First-principles data

Calculations on Gd,F-codoped polar orthorhombic ZrO2 (Pca2₁) with Gd on 6.25% of cation sites and F on 3.12% of anion sites (fully relaxed, one Zr30Gd2O62F2 special quasirandom structure (SQS), single-domain, x_1 along the long axis and x_3 along P, with P referenced to fluorite) with DFT-LDA (remark: not checked against measurements) yield an elastic modulus C11 of 382 GPa, an elastic modulus C22 of 385 GPa, an elastic modulus C33 of 370 GPa, an elastic modulus C23 of 135 GPa, an elastic modulus C13 of 128 GPa and an elastic modulus C12 of 162 GPa. With DLPNO-CCSD(T)/CBS//B3LYP-D4 plus ωB97M-V/SMD solvation, we obtain for the aqueous hydrolysis of the Si-N bond of Si(OH)3-NH2 (Si3N4 cluster model) assisted by F⁻ (3 added explicit waters, c(etchant) = 1 mol/L, along the associative path) (remark: this method missed its lab check; a lower path may exist; ωB97M-V's Si-N barriers are far below those from measured etch rates) a Gibbs free energy barrier at 25 °C (largest rise from the reactants or any preceding minimum) of 61.2 kJ mol⁻¹ and a base-10 logarithm of the per-bond Eyring rate in s⁻¹ at 25 °C and an etchant concentration of 1 mol L⁻¹ of 2.1. With DFT (PBEsol), we obtain for the C54 TiSi2(001) / 4 atomic planes of hcp Ti(0001) / C54 TiSi2(001) junction (layers given bottom to top with 7, 19 and 7 surface cells, strained no more than 1.2%, close-packed directions each rotated from the preceding crystal's by 11° then 11°, cell chosen with a < b < c) (remark: the same calculation in r2SCAN missed its lab check; an idealized interface; a lower structure may exist) a Wad of the Ti/upper TiSi2 interface of 3.99 J/m2. Calculations on the recoil ejection of Cl from the surface of Si(100)-(2×1):Cl with one Cl per dimer Si atom (kick 25° from the outward normal at a random open azimuth to the Cl atom, which has 1 Cl-Si bond to the surface and is outermost, 1.18 nm² cell at 0 K, one trajectory after a recoil of 5.119 eV) with r2SCAN molecular dynamics yield a largest force drawing Cl back toward the surface of 2.63 eV/Å, a vertical rise Δz of Cl at maximum force of 0.46 angstrom, an angle between the flight direction and the surface normal as the Cl comes clear of 28 degrees, an in-plane Ek of the Cl recoil as it escapes the surface of 0.13 eV, a slab KE as Cl clears the surface of 0.32 eV and a largest substrate-atom displacement u_max at the instant the emitted Cl gets clear of 0.28 angstrom. Calculations on hydrogen interstitial (H_i) in a-In-Ga-Zn-O with In:Ga:Zn = 2:1:2 (averaged across samples) with HISS (remark: a learned potential made the glass; not checked against measurements) yield a level depth EC − ε(+1/-1) with each charge at its own most stable site (charge -1 limited to the hydride form) of -0.75 eV. With optB88-vdW//rev-vdW-DF2, we obtain for the reaction Rh(C2H4)2(Cp)* → Rh(cyclo[CCHCHCHCH])(C2H4)2* + H* on Rh(111) (remark: this method puts whole depositions too far uphill) a reaction energy at infinite separation of the adsorbed species of -1.64 eV. Calculations on the transition state for the gas-phase protolysis reaction In(CH3)3 + CH3OH → In(CH3O)(CH3)2 + CH4 (along the singlet reaction coordinate) with ωB97X-D3(BJ) yield a breaking In–C bond length of 2.42 angstrom, an order of the breaking indium-carbon bond from Mayer analysis of 0.53, a breaking H–O bond length of 1.22 angstrom, an order of the breaking hydrogen-oxygen bond from Mayer analysis of 0.46, an In-O distance (forming bond) of 2.21 angstrom and a Mayer bond order of the forming In-O bond of 0.40. With RPBE//r2SCAN+rVV10, we obtain for the reaction imidazole → N2C3H3* + H* (by N-H scission) on bare (110) face of molybdenum (in-plane cell area 1.12 nm²) (remark: r2SCAN+rVV10 missed its lab check on barriers) an Ea from the adsorbed state of 0.90 eV and a transition-state energy relative to the separated reactants of -0.02 eV. With r2SCAN meta-GGA, we obtain for an In atom (with a share of the trapped electrons; neighbours O at 2.07 and 2.19 Å; nearest metal Zn at 2.67 Å; 1.97 Å from the defect) at an O vacancy holding one H (charge -1; as H on metal; the missing O was bonded to 3 In and 1 Zn; nearest metals Zn at 1.6 Å, In at 2.0 Å, In at 2.3 Å, In at 2.5 Å and Ga at 3.6 Å) in InGaZnO4 with an amorphous structure (remark: a learned potential made the glass; metals trap two of the electrons, and in HSE06 such forms are almost never as stable as charge +1) a gain ΔNs in sphere-integrated s-state occupation, referenced to the same atom in the defect-free system of 0.30. Calculations on Ti in place of one Si atom in the top plane of the Si-terminated hexagonal MoSi2(10-11) surface with RPBE on rescaled rev-vdW-DF2 geometries (remark: the same calculation in rev-vdW-DF2 missed its lab check on pure metals) yield a Ti_Si defect formation energy with chemical potentials from solid Ti and solid Si of 0.00 eV and an energy change on moving the impurity to this site from an equivalent site 4.5 Å below the surface of -0.58 eV. Calculations on tetrakis(tert-butoxo)hafnium adsorbed on a full inhibitor layer of trimethoxy(propyl)silane (bound by Si(nPr)(OMe)3 + H* → SiC5H13O2* + CH4O; 2.8 per nm²) on a-SiO2 slab with 4.1 surface OH per nm² (in-plane cell area 1.45 nm²) with ωB97M-V//r2SCAN+rVV10 (remark: not checked against measurements; one patch of a glass that a learned potential made; the slab has a lower form) yield an adsorption energy of the intact molecule, negative when bound of -1.02 eV. Calculations on RuO4 + NH3 → RuO3(NH2)(OH) (addition, gas phase) with ωB97X-D3(BJ) (remark: a species has a lower, rearranged form) yield a Hirshfeld partial charge on Ru in the reaction product of 1.01 e.